Calculations on FeIr2Co in Pmmn (+2% (001) biaxial strain, out-of-plane dimension fixed) with DFT-PBEsol (remark: doubtful) yield a net magnetization of 0.67 μ_B/atom.